First-principles data

Calculations on an isolated pair of neutral Sn and I atoms (lowest electronic state found, head-on collision, by centre-of-mass energy) with scalar-relativistic ωB97M-V (remark: not checked against measurements) yield an internuclear separation at closest approach for E = 1000 eV of 0.740 angstrom and an internuclear separation at closest approach for E = 3000 eV of 0.532 angstrom.
Calculations on the arsenic–zirconium neutral-atom pair in isolation (energies in the center-of-mass system, collision at zero impact parameter, lowest state found) with scalar-relativistic ωB97M-V (remark: not checked against measurements) yield an internuclear separation at closest approach for E = 1000 eV of 0.619 angstrom and an internuclear separation at closest approach for E = 3000 eV of 0.4398 angstrom.
With scalar-relativistic PBE0, we obtain for the antimony–lanthanum neutral-atom pair in isolation (energies in the center-of-mass system, collision at zero impact parameter, lowest state found) (remark: not checked against measurements) an internuclear separation at closest approach for E = 1 eV of 2.167 angstrom, an internuclear separation at closest approach for E = 3 eV of 2.079 angstrom, an internuclear separation at closest approach for E = 10 eV of 1.891 angstrom, an internuclear separation at closest approach for E = 30 eV of 1.633 angstrom, an internuclear separation at closest approach for E = 100 eV of 1.304 angstrom and an internuclear separation at closest approach for E = 300 eV of 1.015 angstrom.
With scalar-relativistic PBE0, we obtain for the lithium–technetium neutral-atom pair in isolation (energies in the center-of-mass system, collision at zero impact parameter, lowest state found) (remark: not checked against measurements) an internuclear separation at closest approach for E = 1000 eV of 0.3183 angstrom and an internuclear separation at closest approach for E = 3000 eV of 0.1842 angstrom.